Simulation summary

Formula; Case; Functional; Remark; Result
silicon-rich hydrogenated amorphous silicon nitride (SiN:H) with 13% H (modelled as Si52N56H16); reaction Si-H + HF → Si-F + H2 of one molecule with one Si-H bond, at one 1.48 Å bond picked as typical, with the attacked Si bonded to 1 H, 2 N and 1 Si, and the leaving H to 1 Si; rev-vdW-DF2 on r2SCAN+rVV10 geometries; "the same calculation in r2SCAN+rVV10 missed its lab check on reaction energies; the glass is a bond-switching model"; ΔE_rxn (vs. free molecule + empty glass, by-product removed to the gas phase, negative = favourable) -1.20 eV
SiHF3(a) → SiHF2(a) + F(a) on the Si-terminated (111) face of CoSi2; -; optB88-vdW//rev-vdW-DF2; not checked against measurements; ΔE of reaction with adsorbates at infinite separation -0.22 eV
clean ruthenium (0001) surface; "reaction SiMe3(NHSiMe3) → C6H18NSi2* + H* (by C-H scission; SiMe3(NHSiMe3) = hexamethyldisilazane), supercell area of 1.01 nm²"; rev-vdW-DF2//r2SCAN+rVV10; not checked against measurements; annealed-surface reaction energy, separated reactants to adsorbed products -1.61 eV
SiH3F(a) → SiH2F(a) + H(a) on the Si-terminated (10-12) face of NbSi2; -; r2SCAN+rVV10//rev-vdW-DF2; not checked against measurements; ΔE of reaction with adsorbates at infinite separation -0.41 eV
OH/H-terminated Si(100)-(2×1) (one of each per dimer, all OH on the same side of the dimer row); reaction Si-H* + SiMe3(NMe2) → Si-SiMe3* + HNMe2 (SiMe3(NMe2) = (dimethylamino)trimethylsilane), supercell area of 1.18 nm²; optB88-vdW//r2SCAN+rVV10; not checked against measurements; "reaction energy to the adsorbed products, relative to the separated reactants -0.39 eV; ΔE, separated reactants → separated products 0.01 eV; gaseous product desorption energy 0.39 eV"
4H-polytype SiC, (000-1) surface with bilayer steps, remaining dangling bonds terminated by H; reaction Br* + H* → HBr(g) (recombinative desorption) at two neighbouring atoms of a step's edge (Si-Br and Si-H), surface supercell of 2.62 nm²; r2SCAN+rVV10; "not checked against measurements; a structure isn't fully relaxed; its electronic state is in doubt"; "ΔE_rxn (separated products) 4.11 eV; ΔE_des of the gaseous product 0.25 eV"
clean molybdenum (110) surface; "reaction Hf(NMe2)4 → Hf(NMe2)3* + NMe2* (Hf(NMe2)4 = tetrakis(dimethylamido)hafnium) at a full inhibitor layer of acetylacetone (enol) (bound by Hacac → C5H7O2* + ½ H2; 3.3 per nm²), less one molecule per cell,, supercell area of 1.54 nm²"; rev-vdW-DF2//r2SCAN+rVV10; not checked against measurements; reaction energy to the adsorbed products, relative to the separated reactants -0.58 eV
dissociation of adsorbed CH2NH2 into CHNH2* and H* on Al-terminated θ-CuAl2(001); -; r2SCAN+rVV10//rev-vdW-DF2; not checked against measurements; ΔE of reaction with adsorbates at infinite separation -0.18 eV